First-principles data

| Formula | Space group | Method | Result | experiment |
|---|---|---|---|---|
| Zn4SbTe2I | I-42m | r²SCAN | energy of formation -0.42 eV/atom | - |
| InAsSe3 | P3m1 | r2SCAN+rVV10 | energy of formation -0.38 eV/atom | - |
| KSrHfWO6 | F-43m | r2SCAN+rVV10 | plasma frequency along a 3.57 eV; plasma frequency along b 3.57 eV; plasma frequency along c 3.57 eV; highest plasma frequency of any direction 3.57 eV | - |
| Zn3MoO4 | P42/mmc | r2SCAN+U | largest atomic moment 2.05 μB; magnetisation 0.00 T; lead of parallel spins over the best other order -421 meV per magnetic atom | - |
| Ir2P | Fm-3m | r²SCAN | shear modulus 104 GPa; Young's modulus 280 GPa | - |
| Li2Ti3N4(0001) surface | R-3m | r²SCAN | work function 2.61 eV | - |
| indium oxyhydroxide | Pmn21 | r2SCAN+rVV10 | density 6.18 g/cm³; energy above competing phases -10 meV/atom; cohesive energy 4.30 eV/atom | density = 6.25 g/cm³ (X-ray density) |
| Li4VO4F | Cc | r²SCAN | energy of formation -2.64 eV/atom | - |